Simulation summary

When a missing N atom in orthorhombic ScAlN<sub>2</sub> (space group Pmc2<sub>1</sub>) (Wyckoff site 2a, x = 0, y = 0.18, z = 0.56) is calculated with r²SCAN with HSE06 band edges, the PL FWHM (300 K, hole capture, initial charge 0) is 0.49 eV.
When Mg at the In position in monoclinic InAl<sub>7</sub>N<sub>8</sub> (space group Cm) is calculated with r²SCAN with HSE06 band edges (remark: further charges may be stable), the emission FWHM at room temperature for electron capture in charge state 0 is 0.52 eV.
When Sn on Zn's site in Li2ZnSnSe4 (space group Pc) is calculated with r²SCAN with HSE06 band edges, the PL FWHM (300 K, hole capture, initial charge 0) is 0.40 eV.
We ran r²SCAN with HSE06 band edges on a missing Zn atom in Ruddlesden-Popper K<sub>3</sub>Zn<sub>2</sub>F<sub>7</sub> (remark: further charges may be stable) and found that its emission FWHM at room temperature for electron capture in charge state -1 is 0.76 eV.
When a Zr-on-Ca antisite defect in orthorhombic CaZrO<sub>3</sub> (space group Pnma) is calculated with r²SCAN with HSE06 band edges (remark: further charges may be stable), the PL FWHM (300 K, hole capture, initial charge +1) is 0.65 eV.
We ran r²SCAN with HSE06 band edges on a native O interstitial in monoclinic In<sub>7</sub>GaO<sub>12</sub> (space group C2/c) (remark: further charges may be stable) and found that its emission FWHM at room temperature for electron capture in charge state +1 is 0.60 eV.
We ran r²SCAN with HSE06 band edges on C at the N position in orthorhombic Sr<sub>2</sub>TaN<sub>3</sub> (space group Cmc2<sub>1</sub>) (Wyckoff site 4a, x = 0, y = 0.39, z = 0.13) and found that its emission FWHM at room temperature for electron capture in charge state 0 is 0.40 eV.
When a Sr-on-Ca antisite defect in double perovskite Sr<sub>2</sub>CaWO<sub>6</sub> (space group P2<sub>1</sub>/c) is calculated with r²SCAN with HSE06 band edges (remark: further charges may be stable), the emission FWHM at room temperature for electron capture in charge state +1 is 0.75 eV.
When Cr at the Pd position in monoclinic PdGeO<sub>4</sub> (space group C2/m) is calculated with r²SCAN+rVV10 with HSE06 band edges, the PL FWHM (300 K, hole capture, initial charge -1) is 0.40 eV.
When K at the Ba position in orthorhombic BaSi<sub>6</sub>ON<sub>8</sub> (space group Imm2) is calculated with r²SCAN with HSE06 band edges (remark: further charges may be stable), the emission FWHM at room temperature for electron capture in charge state 0 is 0.69 eV.
When a missing Si atom in alpha-Si<sub>3</sub>N<sub>4</sub> (6c (0.08, 0.51, 0)) is calculated with r²SCAN with HSE06 band edges (remark: further charges may be stable), the PL FWHM (300 K, hole capture, initial charge -3) is 0.75 eV.
When Mg on Ga's site in ZnGaAlO4 (space group Imma) is calculated with r²SCAN with HSE06 band edges (remark: further charges may be stable), the emission FWHM at room temperature for electron capture in charge state 0 is 0.67 eV.